compound & space group & case & method & shortest Sb–Sb distance [angstrom] & minimum Sb–W nearest-neighbor distance [angstrom] & shortest W–W distance [angstrom] \\
\hline
W & Im$\bar{3}$m & random distribution of Sb on the W sublattice, 12.0 for every 100 atomic sites of the perfect crystal & DFT (PBEsol) & 2.87 & 2.67 & 2.58 \\